Simulation summary

When CsSnAs (space group P6_3mc) (temperature: 600, bands: hse06, carriers: holes, doping: 19) is calculated with AMSET without the carriers' screening of phonons (r2SCAN's bands fitted to HSE06's, with spin-orbit coupling), the p-type carrier mobility at 600 K computed with AMSET is 51 cm²/(V s), the AMSET hole mobility along the second-best axis at 600 K is 24 cm²/(V s), the POP share of the total hole scattering rate at 600 K (pure crystal) is 95 %, the 1/τ_POP (holes, pure crystal, 600 K) is 88.6 per ps, the μh (p = 10¹⁹ cm⁻³, 600 K, AMSET) is 41 cm²/(V s) and the AMSET-predicted p-type electrical conductivity at a carrier density of 10¹⁹ cm⁻³ and T = 600 K is 66 S/cm.
When BiIrTe (space group P2_13) (temperature: 600, bands: hse06, carriers: holes, doping: 19) is calculated with AMSET without the carriers' screening of phonons (r2SCAN's bands fitted to HSE06's, with spin-orbit coupling), the p-type carrier mobility at 600 K computed with AMSET is 129 cm²/(V s), the AMSET hole mobility along the second-best axis at 600 K is 129 cm²/(V s), the POP share of the total hole scattering rate at 600 K (pure crystal) is 88 %, the 1/τ_POP (holes, pure crystal, 600 K) is 32.3 per ps, the μh (p = 10¹⁹ cm⁻³, 600 K, AMSET) is 110 cm²/(V s) and the AMSET-predicted p-type electrical conductivity at a carrier density of 10¹⁹ cm⁻³ and T = 600 K is 176 S/cm.
When ilmenite-type CuVO3 (space group R-3) is calculated with AMSET without the carriers' screening of phonons (r2SCAN's bands fitted to HSE06's, with spin-orbit coupling), the p-type carrier mobility at 600 K computed with AMSET is 1 cm²/(V s), the (S²σ)_max for hole doping (AMSET, T = 600 K) is 9.2 μW/(cm K²), the thermoelectric power from AMSET for 10¹⁹ holes/cm³ at 600 K is 637 μV K⁻¹, the p-type zT_max at 600 K for an assumed κ_lat is 0.50, the AMSET hole mobility along the second-best axis at 600 K is 1 cm²/(V s) and the 1/τ_POP (holes, pure crystal, 600 K) is 157.7 per ps.
We ran AMSET without the carriers' screening of phonons (r2SCAN's bands fitted to HSE06's, with spin-orbit coupling) on Ba2ZnN2 (space group I4/mmm) (temperature: 600, bands: hse06, carriers: holes, doping: 19) and found that its p-type carrier mobility at 600 K computed with AMSET is 4 cm²/(V s), its AMSET hole mobility along the second-best axis at 600 K is 5 cm²/(V s), its POP share of the total hole scattering rate at 600 K (pure crystal) is 97 %, its 1/τ_POP (holes, pure crystal, 600 K) is 442.4 per ps, its μh (p = 10¹⁹ cm⁻³, 600 K, AMSET) is 4 cm²/(V s) and its AMSET-predicted p-type electrical conductivity at a carrier density of 10¹⁹ cm⁻³ and T = 600 K is 6 S/cm.
We ran AMSET without the carriers' screening of phonons (r2SCAN's bands fitted to HSE06's, with spin-orbit coupling) on Hg2GeTe4 (space group I-4) (temperature: 600, bands: hse06, carriers: holes, doping: 19) and found that its p-type carrier mobility at 600 K computed with AMSET is 53 cm²/(V s), its AMSET hole mobility along the second-best axis at 600 K is 54 cm²/(V s), its POP share of the total hole scattering rate at 600 K (pure crystal) is 93 %, its 1/τ_POP (holes, pure crystal, 600 K) is 73.7 per ps, its μh (p = 10¹⁹ cm⁻³, 600 K, AMSET) is 45 cm²/(V s) and its AMSET-predicted p-type electrical conductivity at a carrier density of 10¹⁹ cm⁻³ and T = 600 K is 72 S/cm.
When ordered IrHg0.5Zn0.5In2 (space group P4_2/m) (temperature: 600, bands: hse06, carriers: holes, doping: 19) is calculated with AMSET without the carriers' screening of phonons (r2SCAN's bands fitted to HSE06's, with spin-orbit coupling), the p-type carrier mobility at 600 K computed with AMSET is 97 cm²/(V s), the AMSET hole mobility along the second-best axis at 600 K is 61 cm²/(V s), the POP share of the total hole scattering rate at 600 K (pure crystal) is 96 %, the 1/τ_POP (holes, pure crystal, 600 K) is 41.1 per ps, the μh (p = 10¹⁹ cm⁻³, 600 K, AMSET) is 90 cm²/(V s) and the AMSET-predicted p-type electrical conductivity at a carrier density of 10¹⁹ cm⁻³ and T = 600 K is 178 S/cm.
When LiZr2RhIrCuSn2 (space group R3m) (temperature: 600, carriers: holes, doping: 19) is calculated with AMSET, without screening, in r2SCAN with spin-orbit coupling, the p-type carrier mobility at 600 K computed with AMSET is 13 cm²/(V s), the thermoelectric power from AMSET for 10¹⁹ holes/cm³ at 600 K is 607 μV K⁻¹ and the (S²σ)_max for hole doping (AMSET, T = 600 K) is 76.1 μW/(cm K²).
When PbAl2Te4 (space group Pccn) (temperature: 600, bands: hse06, carriers: holes, doping: 19) is calculated with AMSET without the carriers' screening of phonons (r2SCAN's bands fitted to HSE06's, with spin-orbit coupling), the p-type carrier mobility at 600 K computed with AMSET is 1 cm²/(V s), the AMSET hole mobility along the second-best axis at 600 K is 2 cm²/(V s), the POP share of the total hole scattering rate at 600 K (pure crystal) is 96 %, the 1/τ_POP (holes, pure crystal, 600 K) is 639.2 per ps, the μh (p = 10¹⁹ cm⁻³, 600 K, AMSET) is 1 cm²/(V s) and the AMSET-predicted p-type electrical conductivity at a carrier density of 10¹⁹ cm⁻³ and T = 600 K is 2 S/cm.
When ordered Hg0.5Zn0.5Te (space group I-42d) (temperature: 600, bands: hse06, carriers: holes, doping: 19) is calculated with AMSET without the carriers' screening of phonons (r2SCAN's bands fitted to HSE06's, with spin-orbit coupling), the p-type carrier mobility at 600 K computed with AMSET is 28 cm²/(V s), the AMSET hole mobility along the second-best axis at 600 K is 27 cm²/(V s), the POP share of the total hole scattering rate at 600 K (pure crystal) is 94 %, the 1/τ_POP (holes, pure crystal, 600 K) is 119.4 per ps, the μh (p = 10¹⁹ cm⁻³, 600 K, AMSET) is 26 cm²/(V s) and the AMSET-predicted p-type electrical conductivity at a carrier density of 10¹⁹ cm⁻³ and T = 600 K is 42 S/cm.
We ran AMSET without the carriers' screening of phonons (r2SCAN's bands fitted to HSE06's, with spin-orbit coupling) on WOBr4 (space group I4) (temperature: 600, bands: hse06, carriers: holes, doping: 19) and found that its p-type carrier mobility at 600 K computed with AMSET is 1 cm²/(V s), its AMSET hole mobility along the second-best axis at 600 K is 1 cm²/(V s), its POP share of the total hole scattering rate at 600 K (pure crystal) is 62 %, its 1/τ_POP (holes, pure crystal, 600 K) is 310.4 per ps, its μh (p = 10¹⁹ cm⁻³, 600 K, AMSET) is 0.0 cm²/(V s) and its AMSET-predicted p-type electrical conductivity at a carrier density of 10¹⁹ cm⁻³ and T = 600 K is 1 S/cm.
When MgSnSb2 (space group I-42d) (temperature: 600, bands: hse06, carriers: holes, doping: 19) is calculated with AMSET without the carriers' screening of phonons (r2SCAN's bands fitted to HSE06's, with spin-orbit coupling), the p-type carrier mobility at 600 K computed with AMSET is 116 cm²/(V s), the AMSET hole mobility along the second-best axis at 600 K is 111 cm²/(V s), the POP share of the total hole scattering rate at 600 K (pure crystal) is 86 %, the 1/τ_POP (holes, pure crystal, 600 K) is 30.2 per ps, the μh (p = 10¹⁹ cm⁻³, 600 K, AMSET) is 79 cm²/(V s) and the AMSET-predicted p-type electrical conductivity at a carrier density of 10¹⁹ cm⁻³ and T = 600 K is 127 S/cm.
We ran AMSET without the carriers' screening of phonons (r2SCAN's bands fitted to HSE06's, with spin-orbit coupling) on delafossite copper indium oxide and found that its p-type carrier mobility at 600 K computed with AMSET is 2 cm²/(V s), its (S²σ)_max for hole doping (AMSET, T = 600 K) is 10.7 μW/(cm K²), its thermoelectric power from AMSET for 10¹⁹ holes/cm³ at 600 K is 599 μV K⁻¹, its p-type zT_max at 600 K for an assumed κ_lat is 0.51, its AMSET hole mobility along the second-best axis at 600 K is 3 cm²/(V s) and its 1/τ_POP (holes, pure crystal, 600 K) is 328.0 per ps.
When ordered Cd0.5Zn0.5Sb (space group Pca2_1) is calculated with AMSET without the carriers' screening of phonons (r2SCAN's bands fitted to HSE06's, with spin-orbit coupling), the p-type carrier mobility at 600 K computed with AMSET is 150 cm²/(V s), the (S²σ)_max for hole doping (AMSET, T = 600 K) is 32.7 μW/(cm K²), the thermoelectric power from AMSET for 10¹⁹ holes/cm³ at 600 K is 306 μV K⁻¹, the p-type zT_max at 600 K for an assumed κ_lat is 1.04, the AMSET hole mobility along the second-best axis at 600 K is 118 cm²/(V s) and the 1/τ_POP (holes, pure crystal, 600 K) is 35.8 per ps.
We ran AMSET without the carriers' screening of phonons (r2SCAN's bands fitted to HSE06's, with spin-orbit coupling) on Au3TaTe4 (space group P-43m) (temperature: 600, bands: hse06, carriers: holes, doping: 19) and found that its p-type carrier mobility at 600 K computed with AMSET is 128 cm²/(V s), its AMSET hole mobility along the second-best axis at 600 K is 128 cm²/(V s), its POP share of the total hole scattering rate at 600 K (pure crystal) is 92 %, its 1/τ_POP (holes, pure crystal, 600 K) is 32.4 per ps, its μh (p = 10¹⁹ cm⁻³, 600 K, AMSET) is 94 cm²/(V s) and its AMSET-predicted p-type electrical conductivity at a carrier density of 10¹⁹ cm⁻³ and T = 600 K is 150 S/cm.
When ordered Hg0.5Zn0.5SnP2 (space group I-42m) (temperature: 600, bands: hse06, carriers: holes, doping: 19) is calculated with AMSET without the carriers' screening of phonons (r2SCAN's bands fitted to HSE06's, with spin-orbit coupling), the p-type carrier mobility at 600 K computed with AMSET is 77 cm²/(V s), the AMSET hole mobility along the second-best axis at 600 K is 78 cm²/(V s), the POP share of the total hole scattering rate at 600 K (pure crystal) is 90 %, the 1/τ_POP (holes, pure crystal, 600 K) is 42.5 per ps, the μh (p = 10¹⁹ cm⁻³, 600 K, AMSET) is 58 cm²/(V s) and the AMSET-predicted p-type electrical conductivity at a carrier density of 10¹⁹ cm⁻³ and T = 600 K is 93 S/cm.
We ran AMSET without the carriers' screening of phonons (r2SCAN's bands fitted to HSE06's, with spin-orbit coupling) on Mg3Sb2 (space group P-3m1) and found that its p-type carrier mobility at 600 K computed with AMSET is 38 cm²/(V s), its (S²σ)_max for hole doping (AMSET, T = 600 K) is 5.8 μW/(cm K²), its thermoelectric power from AMSET for 10¹⁹ holes/cm³ at 600 K is 268 μV K⁻¹, its p-type zT_max at 600 K for an assumed κ_lat is 0.27, its AMSET hole mobility along the second-best axis at 600 K is 13 cm²/(V s) and its 1/τ_POP (holes, pure crystal, 600 K) is 135.1 per ps.
We ran AMSET without the carriers' screening of phonons (r2SCAN's bands fitted to HSE06's, with spin-orbit coupling) on ordered Mg0.5Cd0.5Se2 (space group P2_1/c) (temperature: 600, bands: hse06, carriers: holes, doping: 19) and found that its p-type carrier mobility at 600 K computed with AMSET is 18 cm²/(V s), its AMSET hole mobility along the second-best axis at 600 K is 19 cm²/(V s), its POP share of the total hole scattering rate at 600 K (pure crystal) is 99 %, its 1/τ_POP (holes, pure crystal, 600 K) is 179.3 per ps, its μh (p = 10¹⁹ cm⁻³, 600 K, AMSET) is 16 cm²/(V s) and its AMSET-predicted p-type electrical conductivity at a carrier density of 10¹⁹ cm⁻³ and T = 600 K is 26 S/cm.
When CuAu3Ga3AlTe8 (space group P-4) is calculated with AMSET without the carriers' screening of phonons (r2SCAN's bands fitted to HSE06's, with spin-orbit coupling), the p-type carrier mobility at 600 K computed with AMSET is 73 cm²/(V s), the (S²σ)_max for hole doping (AMSET, T = 600 K) is 21.2 μW/(cm K²), the thermoelectric power from AMSET for 10¹⁹ holes/cm³ at 600 K is 343 μV K⁻¹, the p-type zT_max at 600 K for an assumed κ_lat is 0.81, the AMSET hole mobility along the second-best axis at 600 K is 71 cm²/(V s) and the 1/τ_POP (holes, pure crystal, 600 K) is 49.2 per ps.
We ran AMSET without the carriers' screening of phonons (r2SCAN's bands fitted to HSE06's, with spin-orbit coupling) on CuAuGa2Te4 (space group Pc) (temperature: 600, bands: hse06, carriers: holes, doping: 19) and found that its p-type carrier mobility at 600 K computed with AMSET is 68 cm²/(V s), its AMSET hole mobility along the second-best axis at 600 K is 66 cm²/(V s), its POP share of the total hole scattering rate at 600 K (pure crystal) is 93 %, its 1/τ_POP (holes, pure crystal, 600 K) is 44.3 per ps, its μh (p = 10¹⁹ cm⁻³, 600 K, AMSET) is 54 cm²/(V s) and its AMSET-predicted p-type electrical conductivity at a carrier density of 10¹⁹ cm⁻³ and T = 600 K is 86 S/cm.
When LiZrPtIn (space group F-43m) (temperature: 600, bands: hse06, carriers: holes, doping: 19) is calculated with AMSET without the carriers' screening of phonons (r2SCAN's bands fitted to HSE06's, with spin-orbit coupling), the p-type carrier mobility at 600 K computed with AMSET is 17 cm²/(V s), the AMSET hole mobility along the second-best axis at 600 K is 17 cm²/(V s), the POP share of the total hole scattering rate at 600 K (pure crystal) is 92 %, the 1/τ_POP (holes, pure crystal, 600 K) is 85.0 per ps, the μh (p = 10¹⁹ cm⁻³, 600 K, AMSET) is 16 cm²/(V s) and the AMSET-predicted p-type electrical conductivity at a carrier density of 10¹⁹ cm⁻³ and T = 600 K is 25 S/cm.
We ran AMSET without the carriers' screening of phonons (r2SCAN's bands fitted to HSE06's, with spin-orbit coupling) on cubic hafnium(IV) nitride and found that its p-type carrier mobility at 600 K computed with AMSET is 34 cm²/(V s), its (S²σ)_max for hole doping (AMSET, T = 600 K) is 12.7 μW/(cm K²), its thermoelectric power from AMSET for 10¹⁹ holes/cm³ at 600 K is 352 μV K⁻¹, its p-type zT_max at 600 K for an assumed κ_lat is 0.54, its AMSET hole mobility along the second-best axis at 600 K is 34 cm²/(V s) and its 1/τ_POP (holes, pure crystal, 600 K) is 62.1 per ps.
When CdSbAs (space group I2_12_12_1) (temperature: 600, bands: hse06, carriers: holes, doping: 19) is calculated with AMSET without the carriers' screening of phonons (r2SCAN's bands fitted to HSE06's, with spin-orbit coupling), the p-type carrier mobility at 600 K computed with AMSET is 85 cm²/(V s), the AMSET hole mobility along the second-best axis at 600 K is 114 cm²/(V s), the POP share of the total hole scattering rate at 600 K (pure crystal) is 98 %, the 1/τ_POP (holes, pure crystal, 600 K) is 64.7 per ps, the μh (p = 10¹⁹ cm⁻³, 600 K, AMSET) is 72 cm²/(V s) and the AMSET-predicted p-type electrical conductivity at a carrier density of 10¹⁹ cm⁻³ and T = 600 K is 115 S/cm.
We ran AMSET without the carriers' screening of phonons (r2SCAN's bands fitted to HSE06's, with spin-orbit coupling) on CaPbSnTe3 (space group Imm2) (temperature: 600, bands: hse06, carriers: holes, doping: 19) and found that its p-type carrier mobility at 600 K computed with AMSET is 56 cm²/(V s), its AMSET hole mobility along the second-best axis at 600 K is 49 cm²/(V s), its POP share of the total hole scattering rate at 600 K (pure crystal) is 96 %, its 1/τ_POP (holes, pure crystal, 600 K) is 137.6 per ps, its μh (p = 10¹⁹ cm⁻³, 600 K, AMSET) is 52 cm²/(V s) and its AMSET-predicted p-type electrical conductivity at a carrier density of 10¹⁹ cm⁻³ and T = 600 K is 84 S/cm.
We ran AMSET without the carriers' screening of phonons (r2SCAN's bands fitted to HSE06's, with spin-orbit coupling) on CsPbSb (space group P3m1) (temperature: 600, bands: hse06, carriers: holes, doping: 19) and found that its p-type carrier mobility at 600 K computed with AMSET is 132 cm²/(V s), its AMSET hole mobility along the second-best axis at 600 K is 160 cm²/(V s), its POP share of the total hole scattering rate at 600 K (pure crystal) is 86 %, its 1/τ_POP (holes, pure crystal, 600 K) is 51.9 per ps, its μh (p = 10¹⁹ cm⁻³, 600 K, AMSET) is 100 cm²/(V s) and its AMSET-predicted p-type electrical conductivity at a carrier density of 10¹⁹ cm⁻³ and T = 600 K is 169 S/cm.